Computed values

GeSi<sub>13</sub>C<sub>14</sub> [P3, #143] was studied in r²SCAN+rVV10, where its net magnetic moment equals 0.00 μB/atom.
Within r²SCAN, Mg<sub>3</sub>Sc<sub>9</sub>O<sub>2</sub> [P-3m1, #164] (remark: the magnetic order is undecided) is found to have a net magnetic moment of 0.04 μB/atom.
WTa<sub>2</sub>CsTe<sub>2</sub>S<sub>4</sub> [Amm2, #38] was studied in r²SCAN, where its net magnetic moment equals 0.00 μB/atom.
ZnBe<sub>2</sub>Ca<sub>2</sub>SrSi<sub>3</sub> [Cmcm, #63] was studied in DFT-LDA, where its net magnetic moment equals 0.00 μB/atom.
Within r²SCAN+rVV10, Ni<sub>2</sub>TaTe<sub>2</sub> [Pnma, #62] is found to have a net magnetic moment of 0.00 μB/atom.
strontium bromide [Pa-3, #205] was studied in r²SCAN+rVV10, where its net magnetic moment equals 0.00 μB/atom.
Within GGA-PBEsol, Zr<sub>4</sub>Hf<sub>2</sub>C<sub>4</sub>O<sub>3</sub> [P2<sub>1</sub>/m, #11] is found to have a net magnetic moment of 0.00 μB/atom.
Na<sub>2</sub>Cs<sub>3</sub>GeAs<sub>3</sub> [C2/m, #12] was studied in rev-vdW-DF2, where its net magnetic moment equals 0.00 μB/atom.
FeSn3 [Cmce] was studied in r²SCAN, where its net magnetic moment equals 0.56 μB/atom.
TiGeO<sub>4</sub> [P2/c, #13] was studied in r²SCAN, where its net magnetic moment equals 0.00 μB/atom.
RhSc<sub>3</sub>S<sub>6</sub> [C2/c, #15] was studied in r²SCAN+D4, where its net magnetic moment equals 0.00 μB/atom.
Within r²SCAN+rVV10, Ti<sub>6</sub>NaB<sub>10</sub>Sb<sub>2</sub> [P-3m1, #164] is found to have a net magnetic moment of 0.00 μB/atom.
Nb<sub>3</sub>CsO<sub>6</sub> [P6<sub>3</sub>/mcm, #193] was studied in r²SCAN, where its net magnetic moment equals 0.00 μB/atom.
Within r²SCAN, Cu3Au-type Ir<sub>3</sub>Hf is found to have a net magnetic moment of 0.00 μB/atom.
Within r²SCAN, PbPt<sub>2</sub>Y<sub>2</sub>Sm<sub>3</sub> [I-42m, #121] (remark: 4f moments left out) is found to have a net magnetic moment of 0.00 μB/atom.
Cu<sub>8</sub>P<sub>2</sub>S<sub>5</sub> [Cm, #8] was studied in r²SCAN, where its net magnetic moment equals 0.00 μB/atom.
CsScTe2 [R-3m] was studied in r²SCAN, where its net magnetic moment equals 0.00 μB/atom.
AlVW2O10 [P-4] was studied in r²SCAN, where its net magnetic moment equals 0.00 μB/atom.
Within r²SCAN, potassium aluminate [I-42d, #122] is found to have a net magnetic moment of 0.00 μB/atom.
Within r²SCAN, AlGaTi<sub>2</sub> [Fm-3m, #225] is found to have a net magnetic moment of 0.00 μB/atom.
Within HSE, ScCu<sub>2</sub>YTe<sub>2</sub>Se<sub>2</sub> [R3m, #160] is found to have a net magnetic moment of 0.00 μB/atom.
Within HSE, RbCa<sub>2</sub>Mo<sub>2</sub>O<sub>8</sub>(OH)·H<sub>2</sub>O [Cm, #8] is found to have a net magnetic moment of 0.00 μB/atom.
Ga<sub>2</sub>Mg<sub>2</sub>BaN<sub>4</sub> [P4/m, #83] was studied in r²SCAN+rVV10, where its net magnetic moment equals 0.00 μB/atom.
Sc<sub>3</sub>YS<sub>6</sub> [Ia-3, #206] was studied in r²SCAN, where its net magnetic moment equals 0.00 μB/atom.
gallium(III) telluride [Cc, #9] was studied in r²SCAN+rVV10, where its net magnetic moment equals 0.00 μB/atom.
MnCo3Al2 [P4/mmm] was studied in r²SCAN, where its net magnetic moment equals 0.00 μB/atom.
pseudocubic cadmium indium selenide was studied in r²SCAN+rVV10, where its net magnetic moment equals 0.00 μB/atom.
dizirconium silicide [I4/mcm, #140] was studied in r²SCAN, where its net magnetic moment equals 0.00 μB/atom.
Within r²SCAN, In<sub>6</sub>Au<sub>4</sub>K [P-6m2, #187] is found to have a net magnetic moment of 0.00 μB/atom.
Within r²SCAN+U+rVV10, NaNi2AlO6 [C2/m] is found to have a net magnetic moment of 0.00 μB/atom.
CuCsTe [Cmcm, #63] was studied in r²SCAN, where its net magnetic moment equals 0.00 μB/atom.
Within r²SCAN, Al<sub>2</sub>CuTi [P4/mmm, #123] is found to have a net magnetic moment of 0.00 μB/atom.